Calculated properties

r²SCAN run on monoclinic Gd2Re2C3 (space group C2/m) finished: Gd 5d contribution to N(EF) in states per eV per Gd atom = 0.29, Gd 4f contribution to N(EF) in states per eV per Gd atom = 0.030, Re 5d contribution to N(EF) in states per eV per Re atom = 0.59, C 2p contribution to N(EF) in states per eV per C atom = 0.14
r²SCAN run on orthorhombic U3Ni5Al19 (space group Cmcm) finished: U 6d contribution to N(EF) in states per eV per U atom = 0.38, U 5f contribution to N(EF) in states per eV per U atom = 1.14, Ni 3d contribution to N(EF) in states per eV per Ni atom = 0.18, Al 3p contribution to N(EF) in states per eV per Al atom = 0.15